D011 NiAl3: theory against experiment

### Resistivity at 300 K
| source | value | notes |
|---|---|---|
| r2SCAN | 14 μΩ cm | calculated |
| lab | 28.8 μΩ cm | 298 K, printed as conductivity |

### Band gap
| source | value | notes |
|---|---|---|
| optB88-vdW | 0.00 eV | calculated |
| BEEF-vdW | 0.00 eV | calculated |
| r2SCAN | 0.00 eV | calculated |
| PBEsol | 0.00 eV | calculated |
| PBE | 0.00 eV | calculated |
| lab | 0 eV | metallic, no gap |